ZrTeS in P2₁/m
functional: r2SCAN+rVV10
density: 4.94 g/cm³
energy above competing phases: 14 meV/atom
cohesive energy: 5.27 eV/atom

Co₂Zr₃Sc in Fd3̄m
functional: DFT-r2SCAN
density: 6.52 g/cm³
energy above competing phases: 157 meV/atom
cohesive energy: 5.17 eV/atom
states at Fermi level: 0.91 per eV per atom

Zn₂CuRu in Fm3̄m
functional: DFT-r2SCAN
density: 9.53 g/cm³
energy above competing phases: 85 meV/atom
cohesive energy: 3.34 eV/atom
states at Fermi level: 0.25 per eV per atom

Pt₃SmB in P4mm
functional: DFT-r2SCAN
density: 15.36 g/cm³
energy above competing phases: -40 meV/atom
states at Fermi level: 0.13 per eV per atom

Mg7Ag12Ga in R3m
functional: DFT-r2SCAN
density: 7.25 g/cm³
energy above competing phases: 11 meV/atom
cohesive energy: 2.61 eV/atom
states at Fermi level: 0.26 per eV per atom

ZrNb2C2 in R-3m
functional: DFT-r2SCAN
density: 7.29 g/cm³
cohesive energy: 7.51 eV/atom
states at Fermi level: 0.227 per eV per atom

InGaGeS in I212121
functional: DFT-r2SCAN
density: 4.84 g/cm³
energy above competing phases: 41 meV/atom
cohesive energy: 3.35 eV/atom

Zn4Cr3V(P2O7)4 in P1
functional: r2SCAN+U
density: 3.92 g/cm³
energy above competing phases: 31 meV/atom

gugiaite (BeCa₂Si₂O₇)
functional: r2SCAN+rVV10
density: 3.15 g/cm³
energy above competing phases: -18 meV/atom
cohesive energy: 6.43 eV/atom
experiment: density = 3.113 g/cm³ (gugiaite)

V₃CaO₈ in P2₁/m
functional: r2SCAN+U
density: 3.53 g/cm³
energy above competing phases: 21 meV/atom

CsC₈ (cesium graphite) in P6/mmm
functional: DFT-r2SCAN
density: 2.96 g/cm³
energy above competing phases: -20 meV/atom
cohesive energy: 6.92 eV/atom
states at Fermi level: 0.21 per eV per atom

Nb₂TiC₃ in Immm
functional: DFT-r2SCAN
density: 6.85 g/cm³
energy above competing phases: -5 meV/atom
cohesive energy: 7.52 eV/atom
states at Fermi level: 0.32 per eV per atom

CuNbSi₂ in P4/nmm
functional: DFT-r2SCAN
density: 6.32 g/cm³
energy above competing phases: -34 meV/atom
cohesive energy: 5.37 eV/atom
states at Fermi level: 0.15 per eV per atom

Ni₂Te₄I in R3̄m
functional: r2SCAN+rVV10
density: 7.32 g/cm³
energy above competing phases: 4 meV/atom
cohesive energy: 3.27 eV/atom
states at Fermi level: 0.26 per eV per atom

La₄Ge₅Si₂ in P2/m
functional: DFT-r2SCAN
density: 6.17 g/cm³
energy above competing phases: 24 meV/atom
cohesive energy: 4.83 eV/atom
states at Fermi level: 0.40 per eV per atom

Co₄Gd₃Ge₄ in I4̄3m
functional: DFT-r2SCAN
density: 8.64 g/cm³
energy above competing phases: 39 meV/atom
cohesive energy: 4.75 eV/atom
states at Fermi level: 0.38 per eV per atom